compound, symmetry, system, theory, remark, result
tetragonal ZrCuSiP, P4/nmm, holes, r2SCAN with spin–orbit coupling, "The undoped crystal's own electrons and holes change the coefficient by 10 μV/K or more up to 10²¹ per cm³ at 300 K, up to 10²¹ at 600 K and up to 10²¹ at 900 K, and the second set's often at heavier doping and lower temperature too. Those values, of which some even have their sign reversed, hang on the overlap, and on giving electrons and holes the same relaxation time. r2SCAN can close a real gap. HSE06 gives these bands no gap", Seebeck coefficient S at T = 300 K and doping concentration 1e+20 cm⁻³ -7 μV/K
tetragonal Ti2MnNiPt2Ga2, P-4m2, -, r2SCAN with spin–orbit coupling, -, Ti orbital moment for magnetization along the b axis 0.006 μ_B; Mn orbital moment for magnetization along the b axis 0.023 μ_B; Ni orbital moment for magnetization along the b axis 0.016 μ_B; μ_orb of Ti (spins ∥ a) 0.004 μ_B; μ_orb of Mn (spins ∥ a) 0.021 μ_B
orthorhombic V4Mn3Ir, Pmmm, -, DFT-r2SCAN, -, V_zz at the Ir nucleus 10.2 ×10²¹ V/m²; η of the EFG at Ir 0.49; magnitude of the Ir quadrupole coupling constant 202 MHz; position of the highest-frequency peak in the iridium NQR spectrum 105 MHz
Co7Ni9, Pm-3m, -, DFT-r2SCAN, "metallic, and in good metals electrons carry most of the heat", longitudinal sound velocity 5.61 km s⁻¹; shear wave velocity 2.68 km s⁻¹; average sound velocity 3.01 km s⁻¹; Debye temperature (Θ_D) 404 K; minimum lattice thermal conductivity 1.2 W/m-K
tetragonal Rb2OsO2Cl4, I4/mmm, -, r2SCAN+rVV10, -, V_zz at the Os nucleus -68.1 ×10²¹ V/m²; η of the EFG at Os 0.00
bilayer with BiClTe on top of In2Se3-oct, -, -, r2SCAN+rVV10 with HSE06 band edges, -, conduction band offset of BiClTe with respect to In2Se3-oct 0.717 eV
Lu2O2(O2), C2/m, holes, HSE06 with spin–orbit coupling, -, Seebeck coefficient S at T = 900 K and doping concentration 1e+18 cm⁻³ 820 μV/K; Seebeck coefficient S at T = 900 K and doping concentration 1e+19 cm⁻³ 622 μV/K; Seebeck coefficient S at T = 900 K and doping concentration 1e+20 cm⁻³ 424 μV/K; Seebeck coefficient S at T = 900 K and doping concentration 1e+21 cm⁻³ 238 μV/K
HoOsB4, Pbam, -, DFT-r2SCAN, -, V_zz at the Os nucleus 6.84 ×10²¹ V/m²; η of the EFG at Os 0.54; magnitude of the Os quadrupole coupling constant 142 MHz; position of the highest-frequency peak in the osmium NQR spectrum 74.4 MHz